First-principles data

Cu in an interstitial site at the intrinsic (111) stacking fault in C in No. 227 (q = +1) was studied in r2SCAN (VASP), where its Bader charge of Cu (on the lowest site in the fault) equals 0.8 e, its shortest Cu-C distance (on the lowest site in the fault) equals 1.801 Å, its Bader charge of Cu (far from the fault) equals 0.7 e and its shortest Cu-C distance (far from the fault) equals 1.703 Å. Vacancy-mediated migration of Cu in Mo$_{3}$Si in No. 223 (replacing molybdenum, with a molybdenum-site vacancy as its partner) was studied in DFT (r2SCAN), where its Bader charge of Cu (at the transition state) equals -0.38 e, its magnetic moment of Cu (at the transition state) equals 0 μB, its relaxation volume (at the transition state) equals -5.8 Å³, its shortest Cu-Si distance (at the transition state) equals 2.41 Å and its shortest Cu-Mo distance (at the transition state) equals 2.48 Å. Within r2SCAN on r2SCAN+rVV10 geometries, a surface Cu atom (bonded to H and 8 Cu; level with the adsorbate-free surface's top heavy atom; one of 3 alike) beside reacted GeH4 (split into GeH3 (on Cu) and H (on Cu)) on bare Cu(100) (coverage 0.99 per nm²) (remark: other products may be lower) is found to have a Bader charge of Cu (ground state) of 0.05 e and a Bader charge of Cu (with the core hole, counting its charge) of 0.52 e. Within DFT (r2SCAN), (111) cleavage through a layer of substitutional Cu on Ir sites in Ir in No. 225 (Cu coverage 3.91 atoms nm⁻² or 1 per 4 primitive 1×1 cells of the plane, no net cell charge, cut through a 2.22 Å interlayer gap, Cu embedded in the bulk before separation) is found to have a Bader charge of Cu of 0.42 e, a shortest Cu-Ir distance of 2.707 Å and an expansion normal to the sheet of -0.03 Å. Cu migration by the vacancy mechanism in Ni2Al3 in P-3m1 (on Al's site, paired with a vacancy of Al) was studied in DFT (r2SCAN), where its Bader charge of Cu (at the transition state) equals -0.34 e, its magnetic moment of Cu (at the transition state) equals 0 μB, its relaxation volume (at the transition state) equals -5.3 Å³, its shortest Cu-Ni distance (at the transition state) equals 2.35 Å and its shortest Cu-Al distance (at the transition state) equals 2.48 Å. A Mg-on-Hf substitution complexed with a Cu interstitial defect in baddeleyite-type HfO$_{2}$ (charge +1, atom: Cu with 4 O at 1.82 to 1.85 Å, 1 Mg at 2.51 Å and 1 Hf at 2.64 Å, part of the defect) was studied in DFT (r2SCAN), where its Bader charge of Cu (ground state) equals 1.15 e.